DFT results

Q: What does r2SCAN+rVV10 on rev-vdW-DF2 geometries give for an ordered monolayer of the sulfonic acid C12H26O3S (R-SO3H → RSO3* + ½ H2, R = dodecyl) on Ni(111) (clean surface) (molecules packed at 3.85 per nm², 1 to a cell) (remark: not checked against measurements; uncertain by about 0.2 μB)?
A: The spin moment change Δm_s of the FM slab on coating is 0.2 μB per molecule.